Computed values

Compound	Space group	Case	Theory	Result
Co1 Mo2 Rh1	P4/mmm	substitutional Nb impurity at the Mo site, 1/16 substitution	PET-OMat-S (machine-learned potential)	ΔE_sub -0.30 eV
Ba2Pd3As3	Immm	-	GAM	density of states within about 0.4 eV of the Fermi energy 0.354 states/eV per atom